DFT results

Within rev-vdW-DF2, Al(CH₃)Br(ads) on Al₃Ti(110) with Al termination is found to have a shortest bond from adsorbate Al to surface Ti of 2.68 Å, a shortest bond from adsorbate Al to surface Al of 2.83 Å, a shortest bond from adsorbate Br to surface Al of 2.54 Å, a Al-Br bond length within the adsorbate of 2.59 Å, a Al-C bond length within the adsorbate of 1.98 Å and a C-H bond length within the adsorbate of 1.10 Å.